Simulation summary

Crystal; Method; E_rel (start = 0) [eV]
Si: the Si(001) surface with 1 B, 1 C, 1 Si and 1 H added, structure d967dc; PBEsol; -2.11